{"formula": "MgZnRb2F6", "sg": "Fm-3m", "xc": "DFT-HSE06", "theoretical bandgap energy [eV]": 8.05}
{"formula": "CaRu3B2", "sg": "P6/mmm", "xc": "DFT-PBEsol", "bulk modulus B_0 [GPa]": 218}
{"formula": "TiHfCr4", "sg": "F-43m", "xc": "DFT-PBEsol", "ΔH_f [eV/atom]": -0.10}
{"formula": "AlF6Sc", "sg": "Fm-3m, No. 225", "xc": "QSGW", "theoretical bandgap energy [eV]": 13.84}
{"formula": "Cs3RbPb4Br12", "sg": "Pm", "xc": "r2SCAN+rVV10", "remark": "doubtful: it includes the strain energy of another functional's geometry", "ΔH_f [eV/atom]": -1.68}
{"formula": "Cl (elemental chlorine)", "sg": "Cmce, No. 64", "case": "external pressure of 2 GPa", "xc": "optB86b-vdW", "theoretical E_g (direct) [eV]": 2.138}
{"formula": "HfSTe", "sg": "P-6m2, No. 187", "xc": "rVV10", "N(E) within ~0.2 eV of E_F [states/eV per atom]": 0.463}
{"formula": "AlInO2", "sg": "I4mm", "case": "-2% uniaxial strain along [110]", "xc": "DFT-r2SCAN", "average lateral strain [%]": 0.330}
{"formula": "α-germanium(II) telluride", "case": "under uniaxial strain of +3% in the [11-20] direction", "xc": "DFT-r2SCAN", "lowest zone-center optical phonon frequency (negative if imaginary) [1/cm]": 82.65}
{"formula": "Hf2N6TiZr3", "sg": "P-62m, No. 189", "xc": "DFT (LDA)", "ΔH_f [eV/atom]": -2.12}
{"formula": "Cl6Cu2Zr", "sg": "R-3, No. 148", "xc": "TM", "remark": "doubtful", "directionally averaged hole effective mass (harmonic mean) [mₑ]": 2.302}
{"formula": "GeTi", "sg": "Cmcm, No. 63", "xc": "DFT-r2SCAN", "lattice constant a [Å]": 3.620, "unit-cell parameter b [Å]": 9.569, "lattice parameter c [Å]": 3.688, "mass per unit volume [g/cm³]": 6.263, "mean distance to the closest neighbouring atom [Å]": 2.560, "observed": "GeTi (orthorhombic, Pmm2): density 5.86 g/cm³"}
{"formula": "Hf3S2Se3Te", "sg": "P3m1, No. 156", "case": "(0001) biaxial strain, ε = -1.6%", "xc": "r2SCAN+D3(BJ)", "lowest zone-center optical phonon frequency (negative if imaginary) [1/cm]": 17.61}
{"formula": "NbSe2Te2W", "sg": "P3m1, No. 156", "xc": "rVV10", "elastic constant C33 [GPa]": 53.76, "elastic constant C44 [GPa]": 7.62, "Poisson's ratio (Voigt–Reuss–Hill average)": 0.287}
{"formula": "LaCoSb2", "sg": "P4/nmm", "xc": "mBEEF", "N(E) within ~0.2 eV of E_F [states/eV per atom]": 0.581, "spin polarisation of the electronic states near the Fermi level [%]": -36.94, "maximum local spin moment [μ_B]": 1.406}
{"formula": "C3V4", "sg": "C2/m, No. 12", "xc": "HSE12s", "theoretical bandgap energy [eV]": 0.00}